DFT results

At the r2SCAN meta-GGA level, a Zn atom (bonded to 4 O; 2.26 Å from the defect) at interstitial H (charge -1; as a hydroxyl; nearest metals Zn at 2.3 Å, Zn at 2.6 Å, Zn at 2.6 Å, In at 2.7 Å and Ga at 3.0 Å) in amorphous multicomponent oxide with In, Ga and Zn cations in a mole ratio of 5:1:3 (remark: such values missed their lab check; a learned potential made the glass; it may ionize in a larger cell; metals trap two of the electrons, and in HSE06 such forms are almost never as stable as charge +1) shows a ⁶⁷Zn quadrupole coupling constant (C_Q) of -27.9 MHz and an asymmetry parameter of the nuclear quadrupole interaction of 0.55.
At the RPBE level, Mg in hcp Ru at the symmetric tilt grain boundary with boundary plane (10-12) and rotation axis [1-210] (1 solute atom per 0.69 nm²) (remark: only its sign in r2SCAN was checked against measurements) shows a ΔW_sep per solute atom (Rice-Wang), as-cleaved solute site, negative for embrittlement of -0.31 eV.
According to optB88-vdW//r2SCAN+rVV10, the reaction O-H* + HfCl4 → O-HfCl3* + HCl at a full inhibitor layer of benzenethiol (bound by PhSH + OH* → C6H5S* + H2O; 4.2 per nm²), less one molecule per cell, on amorphous HfO2 surface with an OH density of 6.7 nm⁻² (in-plane cell area 1.19 nm²) (remark: not checked against measurements; one patch of a glass that a learned potential made) has a reaction energy from the separated reactants to the separated products of 0.44 eV.
According to optB88-vdW//rev-vdW-DF2, the O-transfer step from adsorbed MoOCl3 to the Mo(110) surface, MoOCl3* → MoCl3* + O* (remark: the same calculation in rev-vdW-DF2 missed its lab check; it probably has a faster way to split; further bonds break past the saddle) has an Ea from the adsorbed reactant of 0.53 eV and an apparent activation barrier, referenced to the gas-phase reactant of -4.75 eV.
At the harmonic transition-state theory on RPBE//rev-vdW-DF2 level, the reaction Al(CH3)3* + ScI3* → Al(CH3)3I* + ScI2* on the Al/Sc-terminated Al3Sc(111) surface (remark: an adsorbate has partly split; the saddle is only one stage's, and another may be higher; a lower minimum than the products' lies just after the saddle; DFT didn't follow the whole path) shows a base-10 logarithm of the per-site reverse rate constant in s⁻¹ at 300 °C and unit coverages of 13.1.
At the HSE06 on r2SCAN geometries level, an O atom (bonded to 2 Ga and 1 Zn at 1.79 to 1.99 Å) in amorphous In-Ga-Zn oxide (In:Ga:Zn = 2:1:2) (defect-free, quenched sample 4) (remark: such values missed their lab check; a learned potential made the glass) shows a NQCC C_Q for ¹⁷O of -4.68 MHz.
According to HSE06 on r2SCAN geometries, a Zn atom (bonded to 4 O; 3.24 Å from the defect) at an O vacancy (charge +2; the missing O was bonded to 4 In; nearest metals In at 1.7 Å, In at 2.1 Å, In at 2.3 Å, In at 2.5 Å and Zn at 3.2 Å) in amorphous In-Ga-Zn oxide (In:Ga:Zn = 5:1:6) (remark: such values missed their lab check; a learned potential made the glass; includes a lasting rearrangement of the glass) has a ⁶⁷Zn quadrupole coupling constant (C_Q) of 43.3 MHz.
At the ωB97M-V//r2SCAN+rVV10 level, the etch step (*O)Si(CH3)3 + HF(g) + NH3(g) → (*O)SiF(CH3)2 + CH4(g) + NH3(g) (HF replacing CH3, with NH3 as the proton's relay) on α-cristobalite SiO2(101) with 2.4 -OSi(CH3)3 nm⁻² and 2.4 OH nm⁻² (1.63 nm² slab cell) (remark: not checked against measurements) shows an E_ads of both molecules together before reaction (negative if bound) of -1.35 eV, a reaction energy from the separated reactants to the separated products of -1.77 eV, a reaction energy from the separated reactants to the separated products, at the best site found of -1.92 eV and a final-state energy before desorption, relative to the separated reactants of -2.41 eV.